Calculations on a nanosheet of TaMo3S8 with revPBE (remark: doubtful: it includes the strain energy of another functional's geometry) yield a mixing energy relative to isostructural MoS2 and TaS2 sheets of 11.13 meV atom⁻¹.
With DFT (LDA), we obtain for GaAlO3 in R32 a mean atomic volume of 9.1 A^3/atom.
With RPBE, we obtain for a sheet of BiTaSe4 a calculated electronic band gap of 0.00 eV.
Calculations on a neutral Na vacancy in rock-salt NaF in Fm-3m (32-atom cell) with PW91 yield a calculated largest spacing between adjacent energy levels near the Fermi level of 6.265 eV and a calculated energy gap between occupied and unoccupied states of 0.000 eV. When undoped NaF (NaCl structure, Fm-3m) is measured, the band gap is 11.6 eV.
Calculations on the (100) surface of In3Ga2As5 in Imm2 (8.4 Å film) with DFT (LDA) yield an electron affinity χ of 4.25 eV.
With DFT (PBEsol), we obtain for a neutral oxygen vacancy defect (next to 1 Ga and 3 In) in In2GaAlO6 in P-6m2 (30-atom cell, from the pure elements) (remark: doubtful: it includes the strain energy of another functional's geometry) an E_form of 4.36 eV.
With DFT (PBEsol), we obtain for a lead-for-aluminum substitution (next to 8 Al and 4 Mg) in MgAl3 in Cmmm (1 in 24) an average DOS within approximately ±0.4 eV of the Fermi level of 0.361 states/eV per atom.
With DFT (PBE), we obtain for a mercury-for-cadmium substitution in B19 Mg0.5Cd0.5 (1 in 16) (remark: doubtful) an average DOS within approximately ±0.4 eV of the Fermi level of 0.302 states/eV per atom.
Calculations on a neutral boron vacancy defect in InBP2 in R3m (28-atom cell) with DFT (PBEsol) (remark: doubtful: the average over energy may be far from the value at the Fermi level itself, and can even change the other way) yield an average DOS within approximately ±0.4 eV of the Fermi level of 0.143 states/eV per atom.
Calculations on a (001) slab of Li4RhH4 in I4/m (4.0 Å film) with DFT (PBEsol) yield a vacuum work function of 3.07 eV.
Calculations on a nanosheet of ordered GeS0.25Se0.75 in Pmc21 (2 layers) with rev-vdW-DF2 (remark: doubtful) yield a valence band maximum below the vacuum level of 4.85 eV.
With DFT (PBEsol), we obtain for a (10-10) slab of hexagonal GaN (11.0 Å film) a valence band maximum below the vacuum level of 5.74 eV. In the lab, GaN (P63mc) shows an ionisation energy of 7.5 eV (p-type; sum of electron affinity and band gap).
Calculations on a neutral copper-on-indium antisite defect in Cu2InAlO4 in P-3m1 (32-atom cell, from the pure elements) with DFT (PBE) yield an E_form of 2.11 eV.
With DFT (LDA), we obtain for the (110) surface of RuCuAl2 in P4/mmm (8.7 Å film) (remark: doubtful: it includes the strain energy of another functional's geometry) a specific surface energy of 1.99 J m-2.
Calculations on a (111) slab of bcc Nb (8.6 Å film) with PET-OMAD-S (machine-learned potential) yield a specific surface energy of 2.40 J m-2. As measured, Nb (Im-3m) has a mean surface energy of 2.1 J/m² (high temperature, printed temperature unit doubtful).
With DFT (r2SCAN), we obtain for spinel NiCo2S4 an average DOS within approximately ±0.4 eV of the Fermi level of 0.531 states/eV per atom.